| Crystal | Symmetry | Case | Functional | Result |
|---|---|---|---|---|
| Ta₂S₅ | C2/c | - | DFT-PBEsol | lowest ω_opt(Γ) (< 0 if imaginary) 43.28 cm^-1 |
| NiZrTi | I4mm | - | RPA@r2SCAN | ΔEf -0.23 eV atom⁻¹ |
| GaAlBAs3 | P3m1 | at 2.5 GPa | WC | average volume per atom 19.3 Å3/atom |
| W2N | Pnnm | - | SevenNet-0 (machine-learned potential) | average volume per atom 12.3 Å3/atom |